First-principles data

With BLYP, we obtain for tetragonal K2Li2SSe [P4mm] a mean atomic volume of 24 Å^3/atom.
With GGA-PBEsol, we obtain for BaAlF6 [Fm-3m] a mean atomic volume of 21 Å^3/atom.
Calculations on tetragonal Cs2PtF4Cl2 [I4/mmm] with r²SCAN yield a mean atomic volume of 23 Å^3/atom.
With BEEF-vdW, we obtain for WGe [P213] a mean atomic volume of 16 Å^3/atom.
Calculations on TaMoC2 [P-6] with SOGGA yield a mean atomic volume of 11 Å^3/atom.
Calculations on rhombohedral Sc2In2AlN5 [R-3m] with GGA-PBEsol yield a mean atomic volume of 11 Å^3/atom.
Calculations on tetragonal MgSc2In [P4/mmm] with r²SCAN yield a mean atomic volume of 22 Å^3/atom.
With r²SCAN, we obtain for tetragonal LaPdGa3 [I4mm] a mean atomic volume of 20 Å^3/atom.